DFT results

Crystal & System & Method & Remark & NQCC C_Q for ¹⁷O [MHz] \\
\hline
low-density amorphous InGaZnO$_{4}$ (5.24 g/cm³) & O atom (bonded to 1 In, 1 Ga and 1 Zn; 2.63 Å from the defect) at interstitial H (charge +1; as a hydroxyl; nearest metals Ga at 2.4 Å, Zn at 2.5 Å, In at 2.9 Å, Zn at 2.9 Å and Zn at 3.0 Å) & LAK on r2SCAN geometries & such values missed their lab check; a learned potential made the glass; includes a lasting rearrangement of the glass; the sign means little, as η is near 1 & -4.81 \\